Simulation summary

Compound; Symmetry; System; Functional; Result
CuScSnS3 (copper scandium tin sulfide); Cmc2_1, no. 36; -; HSE06+D3; V/N 18.8 Å³ per atom
Ca8Pt6Al(PF6)F42; R-3, no. 148; NM calculation; r2SCAN0; calculated VBM–CBM gap 6.34 eV